{"formula": "Si-terminated MnP-type RhSi(011) with one Si atom replaced by Sc at a depth of 2.6 Å", "case": "lattice parameters b < a < c", "xc": "rev-vdW-DF2", "Sc height above the topmost atoms of the clean surface [angstrom]": -2.24, "Sc displacement from the ideal lattice site [angstrom]": 0.35, "Sc–Rh nearest-neighbour distance [angstrom]": 2.48, "Sc–Si nearest-neighbour distance [angstrom]": 2.89, "Bader charge of the scandium atom [e]": 1.46, "largest atomic displacement in the host lattice [angstrom]": 0.53}
{"formula": "scandium replacing one silicon atom in the topmost atomic plane of the nickel/silicon-terminated (010) surface of NiSi", "case": "lattice parameters b < a < c", "xc": "rev-vdW-DF2", "Sc height above the topmost atoms of the clean surface [angstrom]": 0.38, "Sc displacement from the ideal lattice site [angstrom]": 0.60, "Sc–Ni nearest-neighbour distance [angstrom]": 2.51, "Sc–Si nearest-neighbour distance [angstrom]": 2.88, "Bader charge of the scandium atom [e]": 1.40, "largest atomic displacement in the host lattice [angstrom]": 0.15}